Cu2ZnSiS2Se2 (C2) was studied in MACE-MPA-0 (machine-learned potential), where its average volume per atom equals 20.1 Å^3/atom. Pb₂ZnO₂BrCl (No. 8) was studied in vdW-DF3-opt2, where its hole effective mass (harmonic mean over directions) equals 0.958 m0, its highest Γ-point phonon frequency of the simulation cell equals 571.4 cm⁻¹ and its energy relative to the composition-weighted average of Pb₂ZnO₂Br₂ and Pb₂ZnO₂Cl₂ in their C2/m forms equals 2.280 meV per atom.